First-principles data

| compound | space group | system | method | surface energy per unit area [J m⁻²] |
|---|---|---|---|---|
| monoclinic C5H5N3S3 | C2/c, monoclinic | (31-1) facet | r2SCAN+rVV10 | 0.2 |
| tetragonal Cs4Zn3CrO8 | P-4, tetragonal | (112) facet, non-spin-polarized | DFT (r2SCAN) | 0.4 |